PBEsol predicts that Pt6RhIr (P-6m2, No. 187) (-2.4% (0001) biaxial strain) has a density of states within about 0.2 eV of the Fermi level of 1.613 states/eV per atom, an energy relative to the unstrained cell of 29.09 meV/atom and a mean in-plane stress, positive in tension of -14.55 GPa. r2SCAN predicts that CdRbBr3 (Pm-3m, No. 221) has a Poisson's ratio (Hill average) of 0.304, a longitudinal speed of sound in a polycrystal of 3.289 km/s, a transverse speed of sound in a polycrystal of 1.746 km/s and an elastic Debye temperature of 180.2 K. PBEsol gives TiHfPb2O6 (Fm-3m, No. 225) an energy of formation of -2.45 eV per atom. PBEsol gives MoWSTe3 (Imm2, No. 44) (remark: doubtful: it includes the strain energy of another functional's geometry) an energy of formation of -0.32 eV per atom. LDA gives ZrSe2 (Pca2_1, No. 29) (remark: doubtful: it includes the strain energy of another functional's geometry) an energy of formation of -1.26 eV per atom. PBEsol predicts that AuTlS2 (P6_3/mmc, No. 194) has a computed band gap of 0.00 eV. PBE gives NaFeAs (P4/nmm) (-1% uniaxial strain along [001]) (remark: doubtful) a lattice constant a of 3.934 Å, a lattice constant c of 6.824 Å, a density of 4.835 g/cm³, a mean distance to the nearest neighbour of 2.559 Å, a shortest distance from Na to its first shell of neighbours of 2.991 Å and a longest distance from Na to its first shell of neighbours of 3.180 Å. Measurements on unstrained NaFeAs (anti-PbFCl structure, P4/nmm) find a = 3.949, c = 7.04 Å (Na-deficient). MACE-MPA-0 (machine-learned potential) gives HoAgTe2 (I41/amd) a lowest optical phonon at the zone centre (negative if imaginary) of -36.62 cm⁻¹.